## RuO3 [P6322], (11-20) surface, 11.8 Å film
HSE06 results
calculated bandgap: 0.00 eV

## TiPt2S5Se [#156], Sb(Se) center, site fraction 1/4
r2SCAN+D3(BJ)-ATM+SOC results
substitutional energy: 1.92 eV